Calculations on ordered Hf0.25Zr0.25Ti0.5O2 (P2) with TPSS (remark: doubtful: it includes the strain energy of another functional's geometry) yield a mixing enthalpy with respect to P2/c HfTiO4 and P2/c ZrTiO4 of 0.136 meV/atom.